Compound; Case; Functional; Remark; Lower limit of log10 of the uptake rate on oxidised Mo over that on SiO2 (250 °C); Lower limit of log10 of the uptake rate on oxidised Mo over that on SiO2 (400 °C); Lower limit of log10 of the uptake rate on oxidised Mo over that on SiO2 (550 °C); Upper limit of log10 of the uptake rate on oxidised Mo over that on SiO2 (250 °C); Upper limit of log10 of the uptake rate on oxidised Mo over that on SiO2 (400 °C); Upper limit of log10 of the uptake rate on oxidised Mo over that on SiO2 (550 °C)
non-crystalline MoO3 bearing 4.1 surface OH per nm² as a stand-in for the native oxide of Mo metal in comparison with non-crystalline SiO2 bearing 4.1 surface OH per nm²; initial uptake of MoO2Br2 with no inhibitor, 10 Pa precursor partial pressure; transition-state theory on optB88-vdW//r2SCAN+rVV10 (no better than guessing on published processes); "r2SCAN+rVV10 missed its lab check on sticking probabilities; first steps on ideal surfaces, not a film's selectivity; one patch of a glass that a learned potential made; the limits are for a further step that takes 1 s or no time; the slab has a lower form; this approach missed its lab check on selectivity; uptake on oxidised Mo is rough"; -3.4; -2.6; -2.0; 3.8; 3.1; 2.6